[transition-state theory on optB88-vdW//r2SCAN+rVV10 (no better than guessing on published processes)] bare W(110) as against amorphous HfO2 with 6.7 × 10¹⁴ OH/cm², initial uptake of tetrakis(dimethylamido)hafnium after the inhibitor 3-hexyne (100 Pa; a full layer wherever it stays), 10 Pa precursor partial pressure (remark: r2SCAN+rVV10 missed its lab check on sticking probabilities; first steps on ideal surfaces, not a film's selectivity; one patch of a glass that a learned potential made; this approach missed its lab check on selectivity; uptake on W(110) is rough): log10 of the W(110)/HfO2 uptake rate ratio at 150 °C = -20.1, log10 of the W(110)/HfO2 uptake rate ratio at 250 °C = -18.3, log10 of the W(110)/HfO2 uptake rate ratio at 350 °C = -17.1